DFT results

| formula | symmetry | method | result |
|---|---|---|---|
| hexagonal NbVB4 (niobium vanadium boride) | P6/mmm, #191 | r2SCAN meta-GGA | B–B nearest-neighbor distance 1.76 Å; first-neighbor distance r(V–B) 2.31 Å; first-neighbor distance r(Nb–B) 2.43 Å |
| monoclinic KPb2NpO6 (potassium lead neptunium oxide) | C2/m, #12 | r2SCAN meta-GGA | first-neighbor distance r(Np–O) 1.85 Å; first-neighbor distance r(Pb–O) 2.35 Å; first-neighbor distance r(K–O) 2.70 Å |
| monoclinic Rb2VW3O12 (rubidium vanadium tungsten oxide) | C2/m, #12 | r²SCAN+U | first-neighbor distance r(W–O) 1.86 Å; first-neighbor distance r(V–O) 1.90 Å; first-neighbor distance r(Rb–O) 3.10 Å |
| hexagonal CaAgSb (calcium silver antimonide) | P-62m, #189 | r2SCAN meta-GGA | first-neighbor distance r(Ag–Sb) 2.89 Å; first-neighbor distance r(Ca–Sb) 3.16 Å |